1. In3AsSe2S (Pmn21): r2SCAN+rVV10 effective hole mass parallel to a 0.40 m_0, effective mass of holes in the c direction 2.7 m_0
2. Y4La3S8 (C2/m, no. 12): DFT-r2SCAN average QTAIM atomic volume of La 21.6 Å³, average QTAIM atomic volume of Y 15.7 Å³, average QTAIM atomic volume of S 30.0 Å³
3. SnPtGe (F-43m, no. 216): DFT-r2SCAN absorptive part of the interband relative permittivity at 3 eV 13, absorptive part of the interband relative permittivity at 5 eV 7.5
4. filled skutterudite Fe4ThP12: DFT-r2SCAN per-atom electron population of the occupied Th(6d) states 2.7, occupied Th 6d band centre relative to the VBM -5.35 eV, per-atom electron population of the occupied Th(5f) states 0.9, occupied Th 5f band centre relative to the VBM -2.32 eV, per-atom electron population of the occupied Fe(3d) states 7.1, occupied Fe 3d band centre relative to the VBM -1.92 eV
5. Ba2Ag2SeSF2 (P4mm): DFT-r2SCAN bandgap pressure coefficient αP 49.6 meV/GPa, calculated volume deformation potential of the band gap aV -2.72 eV, calculated direct-gap volume deformation potential aV -2.72 eV, inverse volume compressibility 54.9 GPa
6. Ga2Sc4O (P2_1/m, no. 11): DFT-r2SCAN L* (CIELAB colour) 75, a* (CIELAB colour) 3, CIELAB b* 8, CIELAB chroma C* 8
7. Ba2LaNbO6 (C2/m): r2SCAN shifted to the HSE06 gap refractive index extrapolated to infinite wavelength 2.06, optical permittivity ε_opt 4.25, RI at 589 nm 2.11, birefringence Δn at long wavelengths 0.020, refractive-index anisotropy at 589 nm 0.022, Abbe number (νd) 31
8. SnSrSe2 (P4/mmm, no. 123): r2SCAN+rVV10 per-atom electron population of the occupied Sn(5s) states 1.9, occupied Sn 5s band centre relative to the VBM -6.47 eV, per-atom electron population of the occupied Sn(5p) states 1.8, per-atom electron population of the occupied Se(4p) states 5.0, occupied Se 4p band centre relative to the VBM -3.03 eV
9. CaPtSi (P213): DFT-r2SCAN average QTAIM atomic volume of Ca 14.5 Å³, average QTAIM atomic volume of Pt 33.5 Å³, average QTAIM atomic volume of Si 15.9 Å³
10. In6PtRh5 (Cmmm, no. 65): DFT-r2SCAN (remark: metallic, and in good metals electrons carry most of the heat) ratio of bulk to shear moduli (K/G) 2.68, P-wave velocity VP 4.67 km/s, shear-wave speed cs 2.33 km/s, Debye sound velocity vD 2.62 km/s, Debye temperature (ΘD) 305 K, minimum lattice contribution to the thermal conductivity 0.80 W/mK
11. LaY2In (P4/mmm): DFT-r2SCAN max. atomic-sphere spin moment ms 0.33 Bohr magnetons
12. SnLa2Si2 (Cmmm, no. 65): DFT-r2SCAN average QTAIM atomic volume of La 23.8 Å³, average QTAIM atomic volume of Sn 34.6 Å³, average QTAIM atomic volume of Si 22.7 Å³
13. In5RhU (P4/mmm, no. 123): DFT-r2SCAN minimum Rh–In interatomic distance 2.75 Å, NN In–In separation 2.96 Å, minimum U–In interatomic distance 3.25 Å
14. Hf4SnPN2 (P-6m2): DFT-r2SCAN interband ε2 averaged over 800–2500 nm 33
15. orthorhombic MnCoSi (Pnma): DFT-r2SCAN G-modulus 93.0 GPa, Young's modulus E 236 GPa, Poisson's ratio ν 0.27, volumetric mass density 6.55 g/cc, inverse volume compressibility 163 GPa, universal anisotropy 0.34
16. Zn5MoZr6 (Cmmm, no. 65): DFT-r2SCAN absorptive part of the interband relative permittivity at 3 eV 21, absorptive part of the interband relative permittivity at 5 eV 8.0